DFT (r2SCAN) run on non-crystalline InGaZnO4, O atom (bonded to 2 In and 2 Zn at 1.96 to 2.42 Å), defect-free, quenched sample 3 (remark: such values missed their lab check; a learned potential made the glass) finished: quadrupole coupling C_Q of ¹⁷O = 3.11 MHz, field-gradient asymmetry η = 0.24
transition-state theory on HSE06-D3(BJ)//r2SCAN+rVV10 run on amorphous SiO2 surface bearing 4.1 OH groups per nm², reaction O-H* + TaCl5 → O-TaCl4* + HCl at a full inhibitor layer of (dimethylamino)trimethylsilane (bound by SiMe3(NMe2) + H* → SiC3H9* + C2H7N; 2.8 per nm²), less one molecule per cell,, 1.45 nm² cell, gas at 10 Pa (remark: not checked against measurements; one patch of a glass that a learned potential made; the slab has a lower form; with estimated vibrations) finished: log10 of the net rate per site in s⁻¹, ignoring competing reactions (250 °C) = 0.2, log10 of the net rate per site in s⁻¹, ignoring competing reactions (400 °C) = 0.0, log10 of the net rate per site in s⁻¹, ignoring competing reactions (550 °C) = -0.1